| formula | system | method | remark | enthalpy change from the free reactants at 298 K [kJ/mol] |
|---|---|---|---|---|
| reactant complex (RC) for the insertion reaction TaI<sub>5</sub> + SiCl<sub>2</sub> → Ta(SiCl<sub>2</sub>I)I<sub>4</sub> in the gas phase | singlet | r²SCAN-D4//ωB97X-D3(BJ) | not checked against measurements | -51.0 |
| pre-reaction complex of the gas-phase ligand exchange WF6 + AlCl3 → WClF5 + AlCl2F | singlet | r²SCAN-D4//ωB97X-D3(BJ) | not checked against measurements | -38.6 |
| the reactant complex of the gas-phase ligand exchange Ru(C2H5)Cp(CO)2 + AlCl3 → Ru(C2H5)Cl(CO)2 + AlCpCl2 | singlet | PBE0-D3(BJ)//ωB97X-D3(BJ) | not checked against measurements | -60.6 |
| product complex of the gas-phase protolysis Rh(C2H4)2Cp + HI → Rh(C2H4)2I + CpH | singlet | r²SCAN-D4//ωB97X-D3(BJ) | not checked against measurements | -30.7 |
| product-side complex on the gas-phase ligand-exchange pathway from GaF<sub>3</sub> + Zn(C<sub>2</sub>H<sub>5</sub>)<sub>2</sub> to Ga(C<sub>2</sub>H<sub>5</sub>)F<sub>2</sub> + Zn(C<sub>2</sub>H<sub>5</sub>)F | singlet | ωB97M-V//ωB97X-D3(BJ) | not checked against measurements | -220.9 |
| intermediate of the gas-phase reaction Al(CH3CH(CH3)O)(CH3)2 + HOSiH2OSiH2OH → Al(OSiH2OSiH2OH)(CH3CH(CH3)O)(CH3) + CH4 | singlet, whose only reacting bonds are the old H-O and the new Al-O and the new H-C; path: direct proton transfer from the second OH; second reactant: a molecular model of a pair of neighbouring silanols; surface modeled: silica | r²SCAN-D4//ωB97X-D3(BJ) | not checked against measurements | -241.8 |
| intermediate formed en route to MoH(O)(BH<sub>2</sub>O)Cl<sub>2</sub> in the gas-phase addition reaction between MoO<sub>2</sub>Cl<sub>2</sub> and BH<sub>3</sub> | singlet, with both the old and the new bonds | PW6B95-D3(BJ)//ωB97X-D3(BJ) | not checked against measurements | -86.4 |
| reactant complex of the gas-phase reaction Ru(dmpd)2 + Si(OH)4 → Ru(OSi(OH)3)(dmpd) + Hdmpd | singlet; second reactant: a molecular model of a silanol, in a model with no Si-H; surface modeled: silica; Hdmpd: 2,4-dimethyl-1,3-pentadiene, dmpd: 2,4-dimethylpentadienyl | PBE0-D3(BJ)//ωB97X-D3(BJ) | not checked against measurements | -33.7 |
| the product complex of the gas-phase ligand exchange HfCl4 + Al(C2H5)3 → Hf(C2H5)Cl3 + Al(C2H5)2Cl | singlet | r²SCAN-D4//ωB97X-D3(BJ) | not checked against measurements | -84.5 |
| product complex (PC) for the abstraction MoOF<sub>4</sub>(g) + CH<sub>3</sub>(g) → MoOF<sub>3</sub>(g) + CH<sub>3</sub>F(g) | doublet | r²SCAN-D4//ωB97X-D3(BJ) | not checked against measurements | -42.2 |
| product complex of the gas-phase silylation Ru(MeCp)2 + SiH4 → Ru(MeCp)(SiH3) + MeCpH | singlet; MeCpH: 1-methylcyclopentadiene | r²SCAN-D4//ωB97X-D3(BJ) | not checked against measurements | 33.7 |
| reactant complex (RC) of the oxidative addition IrCl(CO)<sub>2</sub>(g) + SiH<sub>2</sub>Cl<sub>2</sub>(g) → IrH(SiHCl<sub>2</sub>)Cl(CO)<sub>2</sub>(g) | singlet | PW6B95-D3(BJ)//ωB97X-D3(BJ) | not checked against measurements | -66.6 |
| reactant complex of the gas-phase reaction NH3 + Si(OH)3(Si(OH)3) → SiH(OH)3 + Si(OH)3(NH2) | singlet; second reactant: a molecular model of an oxygen vacancy, which is an Si-Si bond; surface modeled: silica | r²SCAN-D4//ωB97X-D3(BJ) | not checked against measurements | -43.7 |
| reactant complex of the gas-phase ligand exchange Ti(N(CH3)2)3Cp + AlH3 → TiH(N(CH3)2)2Cp + AlH2(N(CH3)2) | singlet | r²SCAN-D4//ωB97X-D3(BJ) | not checked against measurements | -120.9 |
| the reactant complex of the gas-phase reaction Mo(CO)5 + Si(NH2)4 → MoH(NHSi(NH2)3)(CO)5 | singlet; second reactant: a molecular model of an amino group; surface modeled: silicon nitride | r²SCAN-D4//ωB97X-D3(BJ) | not checked against measurements | -129.2 |
| the reactant complex of the gas-phase ligand exchange TaI5 + AlH(CH3)2 → TaHI4 + Al(CH3)2I | singlet | PBE0-D3(BJ)//ωB97X-D3(BJ) | not checked against measurements | -36.5 |